DFT results

GGA-PBEsol gives BaCaCd [I4mm] a density ρ of 4.35 g/cm^3 and a density of states at the Fermi level of 0.93 per eV per atom. GGA-PBEsol gives LiRhN [P-6m2] a density ρ of 5.85 g/cm^3 and a density of states at the Fermi level of 0.46 per eV per atom.